Simulation summary

Compound, Symmetry, Method, Result
Ca6Ga2Sb, "Immm, No. 71", r2SCAN meta-GGA, net magnetization 0.1 Bohr magnetons per atom
Fe5Sn, "Cmmm, No. 65", r2SCAN meta-GGA, real part of the dielectric constant at a wavelength of 633 nm -4.5; ε2 at 633 nm 18
CaScAlSiO6, "C2, No. 5", r²SCAN shifted to the HSE06 gap, long-wavelength index of refraction 1.73; optical dielectric constant 2.98; refractive index at 589 nm 1.74; long-wavelength refractive-index anisotropy 0.015; birefringence at a wavelength of 589 nm 0.014; V-number 60
K3Tl3GeBr8, "R-3m, No. 166", r2SCAN meta-GGA, "bandgap (r2SCAN, SOC not included) 3.33 eV"
MnPd12Au5, "C2/m, No. 12", r2SCAN meta-GGA, avg. Bader vol. (Mn) 10.8 Å³; avg. Bader vol. (Pd) 15.3 Å³; avg. Bader vol. (Au) 17.3 Å³
RbLiIrCl6, "P312, No. 149", HSE06 hybrid DFT, largest magnitude of the magnetisation integrated over one Ir-centred atomic sphere 0.59 μ_B
BaZrH2Cl8, "P-1, No. 2", r²SCAN+rVV10, energy separation ΔE to the next valence band 0.07 eV
acetonitrile (C2H3N), "Cmc2_1, No. 36", r²SCAN+rVV10, electron mass parallel to the c-axis 1.0 m₀; electron effective mass along a 1.0 m₀; effective electron mass in the b direction 2.5 m₀